Computed values

1. wurtzite AlN in P6₃mc, Co at an interstitial site, defect charge of -1: GGA-PBEsol (remark: from a small supercell, whose images affect the defect strongly) d(Co–N) for the 3 closest N atoms 1.94 angstrom, Co–N stretching force constant for the 3 nearest N neighbors 8.6 eV/Å², d(Co–Al) for the 3 closest Al atoms 2.14 angstrom, Co–Al stretching force constant for the 3 nearest Al neighbors 10.2 eV/Å², interatomic distance r between Co and its 4th–6th closest Al atoms 2.37 angstrom, radial spring constant between cobalt and the 4th to 6th closest aluminum atoms 3.8 eV/Å²